Formula	Symmetry	Method	Result
PdIrFe2	Pmmm	DFT-r2SCAN	plasma frequency 3.89 eV; RMS Fermi velocity 3.72 ×10⁵ m/s; ρ·λ 13.4 ×10⁻¹⁶ Ω m²; minimum plasma frequency 2.52 eV; ωp,max 5.67 eV; product of bulk resistivity and mean free path (ρ0λ) along the optimal axis 6.54 ×10⁻¹⁶ Ω m²
ZrSn2	P6222	DFT-r2SCAN	plasma frequency 4.37 eV; RMS Fermi velocity 6.27 ×10⁵ m/s; ρ·λ 16.8 ×10⁻¹⁶ Ω m²; minimum plasma frequency 4.08 eV; ωp,max 4.51 eV; product of bulk resistivity and mean free path (ρ0λ) along the optimal axis 15.5 ×10⁻¹⁶ Ω m²
Fe7B3	P63mc	DFT-r2SCAN	plasma frequency 3.31 eV; RMS Fermi velocity 3.26 ×10⁵ m/s; ρ·λ 17.7 ×10⁻¹⁶ Ω m²; minimum plasma frequency 2.70 eV; ωp,max 4.27 eV; product of bulk resistivity and mean free path (ρ0λ) along the optimal axis 11.5 ×10⁻¹⁶ Ω m²
Zn6NbTi2	P6/mmm	DFT-r2SCAN	plasma frequency 2.89 eV; RMS Fermi velocity 2.89 ×10⁵ m/s; ρ·λ 18.0 ×10⁻¹⁶ Ω m²; minimum plasma frequency 1.96 eV; ωp,max 4.17 eV; product of bulk resistivity and mean free path (ρ0λ) along the optimal axis 9.06 ×10⁻¹⁶ Ω m²
Zr4Sc5	I4/mmm	DFT-r2SCAN	plasma frequency 2.13 eV; RMS Fermi velocity 1.92 ×10⁵ m/s; ρ·λ 22.5 ×10⁻¹⁶ Ω m²
TaRh6In5	Cmmm	DFT-r2SCAN	plasma frequency 3.85 eV; RMS Fermi velocity 5.27 ×10⁵ m/s; ρ·λ 18.2 ×10⁻¹⁶ Ω m²; minimum plasma frequency 2.42 eV; ωp,max 5.33 eV; product of bulk resistivity and mean free path (ρ0λ) along the optimal axis 9.86 ×10⁻¹⁶ Ω m²
Ni4TiY2Ge3	P-4m2	DFT-r2SCAN	plasma frequency 2.98 eV; RMS Fermi velocity 3.25 ×10⁵ m/s; ρ·λ 19.6 ×10⁻¹⁶ Ω m²; minimum plasma frequency 2.55 eV; ωp,max 3.17 eV; product of bulk resistivity and mean free path (ρ0λ) along the optimal axis 17.2 ×10⁻¹⁶ Ω m²
RuPdBaO6	P312	DFT-r2SCAN	plasma frequency 0.83 eV; RMS Fermi velocity 1.16 ×10⁵ m/s; ρ·λ 88.0 ×10⁻¹⁶ Ω m²; minimum plasma frequency 0.59 eV; ωp,max 0.92 eV; product of bulk resistivity and mean free path (ρ0λ) along the optimal axis 73.3 ×10⁻¹⁶ Ω m²